DFT results

NaYbSe₂ in #166 was studied in r2SCAN meta-GGA (remark: 4f levels left out), where its directionally averaged hole effective mass (harmonic mean) equals 0.425 m0.
Within DFT (PBEsol), perovskite magnesium metagermanate in #62 ([001] axis strained uniaxially by +1.5%) (remark: doubtful) is found to have a directionally averaged hole effective mass (harmonic mean) of 1.476 m0.
Within DFT (PBE), Ga4As3P in P-43m (on the lattice of Al4As3P) is found to have a directionally averaged hole effective mass (harmonic mean) of 0.084 m0.
Within WC, ordered Sc₀.₆Ga₀.₄N in #166 is found to have a directionally averaged hole effective mass (harmonic mean) of 0.636 m0.